First-principles data

formula	symmetry	system	method	smallest vertical energy difference, up to 5 eV, between the electron band and the next band near the conduction band edge in HSE06 [eV]
ullmannite-type IrSbSe	P213, cubic	carriers: electrons	HSE06	0.00
chalcopyrite magnesium silicon phosphide	-	carriers: electrons	HSE06	1.20